{"compound": "Rb2Bi2S3F2", "space_group": "C2/m", "method": "r2SCAN+rVV10", "mean Bader basin volume (Rb) [Å³]": 26.1, "mean Bader basin volume (Bi) [Å³]": 21.3, "mean Bader basin volume (S) [Å³]": 32.0, "mean Bader basin volume (F) [Å³]": 15.9}
{"compound": "Zn₂GaAl₄", "space_group": "R-3m", "method": "r2SCAN meta-GGA", "volume [Å³ per atom]": 16}
{"compound": "ZrPtAl", "space_group": "P-62m", "method": "r2SCAN meta-GGA", "plasma frequency [eV]": 3.26, "rms Fermi velocity [×10⁵ m/s]": 3.41, "resistivity times mean free path [×10⁻¹⁶ Ω m²]": 17.2, "lowest plasma frequency [eV]": 2.45, "highest plasma frequency [eV]": 4.46, "resistivity times mean free path along best axis [×10⁻¹⁶ Ω m²]": 9.48}
{"compound": "ZrTi₃Ir₄", "space_group": "P4/mmm", "method": "r2SCAN meta-GGA", "plasma frequency [eV]": 4.30, "rms Fermi velocity [×10⁵ m/s]": 4.79, "resistivity times mean free path [×10⁻¹⁶ Ω m²]": 14.0, "lowest plasma frequency [eV]": 3.74, "highest plasma frequency [eV]": 5.24, "resistivity times mean free path along best axis [×10⁻¹⁶ Ω m²]": 9.01}
{"compound": "Mg3Cu2", "space_group": "P4/mbm", "method": "r2SCAN meta-GGA", "permittivity at 633 nm (ε1)": -27, "permittivity at 633 nm (ε2)": 12}
{"compound": "AcScGa₂O₆", "space_group": "R-3", "method": "r2SCAN + spin-orbit coupling", "valence spin splitting [meV]": 0.00, "valence spin splitting coefficient α [eV Å]": 0.00, "conduction spin splitting [meV]": 0.00, "conduction spin splitting coefficient α [eV Å]": 0.00}
{"compound": "CsK₄AgP₂", "space_group": "P6₃/mmc", "method": "r2SCAN+rVV10", "volume [Å³ per atom]": 34}
{"compound": "La(SeO₃)₂", "space_group": "P2₁/c", "method": "r2SCAN meta-GGA", "net magnetic moment [μB per atom]": 0.0}
{"compound": "C₈H₁₂ClNO₆", "space_group": "P-1", "method": "r2SCAN+rVV10", "electron mass (at 4° from [101]) [m_e]": 13, "electron mass (at 17° from the normal to the ac plane) [m_e]": 22, "electron mass (at 15° from [1−1−1]) [m_e]": 47}
{"compound": "ScPd2Sb", "space_group": "Fm-3m", "method": "HSE06 hybrid DFT", "calculated band gap [eV]": 0.0}
{"compound": "Ce₂CoIn₈", "space_group": "P4/mmm", "method": "r2SCAN meta-GGA", "formation energy [eV per atom]": -0.4}
{"compound": "Sn₆SbSe₃S₂", "space_group": "C2/m", "method": "r2SCAN+rVV10", "nearest neighbours (Sn–S) [Å]": 2.84, "nearest neighbours (Sn–Se) [Å]": 2.86, "nearest neighbours (Sn–Sb) [Å]": 3.00}